Simulation summary

formula	case	method	remark	result
S_Ru at the Σ3 (112)[1-10] STGB in CsCl-type RuAl	1 solute atom per 0.87 nm²	r²SCAN	not checked against measurements; the host has moments that may be an artifact	E_seg at the most stable segregation site, relative to a substitutional site in bulk RuAl (negative if bound) -0.97 eV
Ru substituting for Al at the metastable form of the coincidence interface of RuAl(110) with O-terminated α-quartz SiO2(0001)	1 antisite/1.26 nm², 10:6 surface-cell match, twist angle 0°, strain in SiO2 of 1.1% and -1%	GGA-PBEsol	not checked against measurements; an idealized interface, with no sites tried inside the SiO2; the partner has distorted; the clean interface may be only metastable; the interface was relaxed in a higher electronic state	E_seg at the most stable segregation site, relative to a substitutional site in bulk RuAl (negative if bound) -0.82 eV
Ru substituting for Al at the coincidence interface of RuAl(110) with N-terminated TiN(111)	substituting for Al 0.7 Å from the interface plane, one antisite atom per 1.64 nm², matched at 13:21 surface cells, rotated by 11.3°, TiN strained by 1.7% and -1.2%	r²SCAN	not checked against measurements; an idealized interface, with no sites tried inside the TiN	E_seg relative to a substitutional site in bulk RuAl (negative if bound) 0.30 eV
S occupying Al sites at the coincidence-lattice interface of RuAl(110) against Si-terminated SiC(111) of the 3C polytype	A = 1.64 nm² per solute, coincidence lattice of 13:20 surface meshes, azimuthal rotation 16.1°, SiC strained by 0.8% and -1.3%	r²SCAN	not checked against measurements; an idealized interface, with no sites tried inside the SiC; the host has moments that may be an artifact	E_seg at the most stable segregation site, relative to a substitutional site in bulk RuAl (negative if bound) -1.07 eV